Calculated properties

Formula; Symmetry; System; Theory; Remark; Result
Pb2ZrTiO6; R3m; vanadium (V, which isn't a vacancy) on Ti's site; HSE06 hybrid DFT; this charge state isn't settled; "nearest-neighbour V–O distance, charge state +1 1.72 Å; vanadium displacement from the lattice site in the +1 charge state 0.05 Å; nearest-neighbour V–O distance, charge state 0 1.70 Å; vanadium displacement from the lattice site in the 0 charge state 0.08 Å; nearest-neighbour V–O distance, charge state -1 2.00 Å; vanadium displacement from the lattice site in the -1 charge state 0.09 Å"
Y3Al5O12 garnet; -; vanadium substituting for Y; DD-RSH-CAM; -; "nearest-neighbour V–O distance, charge state +2 1.81 Å; vanadium displacement from the lattice site in the +2 charge state 0.69 Å; nearest-neighbour V–O distance, charge state +1 1.95 Å; vanadium displacement from the lattice site in the +1 charge state 0.53 Å; nearest-neighbour V–O distance, charge state 0 2.09 Å; vanadium displacement from the lattice site in the 0 charge state 0.41 Å"
LiNbO3-type LiTaO3; -; vanadium substituting for Ta; HSE06 hybrid DFT; -; "nearest-neighbour V–O distance, charge state +4 1.65 Å; vanadium displacement from the lattice site in the +4 charge state 0.65 Å; nearest-neighbour V–O distance, charge state +3 1.69 Å; vanadium displacement from the lattice site in the +3 charge state 0.60 Å; nearest-neighbour V–O distance, charge state +2 1.69 Å; vanadium displacement from the lattice site in the +2 charge state 0.36 Å"